Computed values

rearranged amorphous Si3N4 with F and NH, one impact of a neutral 50 eV Ar atom, incident at 30° from the normal, on a line that passes 1.59 Å from H 1.0 Å below the top and 1.66 Å from N 1.8 Å below the top, slab at 0 K, at the moment of the greatest force on the projectile | r²SCAN molecular dynamics (remark: one trajectory, not a mean; a learned potential made the glass) | F_net on the projectile 34.8 eV/Å | internuclear distance between the projectile and the closest N atom 1.51 Å | instantaneous projectile kinetic energy 19.55 eV
p(2×2)-reconstructed clean Si(100) with buckled dimers, one impact of a neutral 25 eV C atom, incident along the normal, on a line that passes 1.79 Å from Si at the top and 0.84 Å from Si 1.4 Å below the top, slab at 0 K, at the moment of the greatest force on the projectile | r²SCAN molecular dynamics (remark: one trajectory, not a mean) | F_net on the projectile 59.7 eV/Å | internuclear distance between the projectile and the closest Si atom 1.21 Å | instantaneous penetration depth of the projectile from the topmost host atom (negative above it) 0.66 Å | instantaneous projectile kinetic energy 15.45 eV